First-principles data

| formula | space group | system | experiment | functional | remark | result |
|---|---|---|---|---|---|---|
| Hf₂Si₃N₅ | I4/mmm | - | - | SevenNet-0 (machine-learned potential) | - | formation energy -0.71 eV/atom |
| Mn2CoNi9 | P4/mmm | - | - | DFT-PBEsol | - | volume 10.7 Å³/atom |
| MgAu5Ag2 | I4/mmm | - | - | DFT-PBEsol | - | lowest optical phonon at the zone centre (negative if imaginary) 54.91 cm⁻¹ |
| Mo2Pt2Se5Te3 | Pm | - | - | vdW-DF3-opt1 | - | density of states within about 0.4 eV of the Fermi level 0.619 states/eV per atom |
| HfTiFe₃As₂ | R3m | - | - | DFT-HSE06 | - | lattice constant a 4.018 Å; lattice constant c 19.89 Å; density 9.741 g/cm³; mean distance to the nearest neighbour 2.442 Å |
| PbGeSi₄N₈ | I4̄ | strained +4.5% in shear between [100] and [001] | - | GFN1-xTB (tight binding) | doubtful | hole mass (harmonic mean over directions) 1.982 m_e |
| VMo₂PtSe₈ | P2/m | - | - | rev-vdW-DF2 | - | density of states within about 0.4 eV of the Fermi level 0.592 states/eV per atom; spin polarisation near the Fermi level 25.67 %; largest spin moment on one atom 1.299 μB |
| B2 NpAs | - | - | - | rVV10 | - | net magnetic moment 1.98 μB/atom |
| Ir₄CoAl₅ | P4/mmm | - | - | DFT-r2SCAN | - | net magnetic moment 0.06 μB/atom |
| Ta4FeCu3 | Pmmm | - | - | LDA+SOC | - | net magnetic moment 0.07 μB/atom |
| ordered GeSe₀.₅Te₀.₅ | - | sheet | - | HSE12 | - | theoretical band gap 1.02 eV |
| geikielite (MgTiO3) | R-3 | R-3 order with 25% unlike pairs | MgTiO3 (geikielite, R-3): band gap 3.7 eV | PBE0 | - | theoretical band gap 6.10 eV |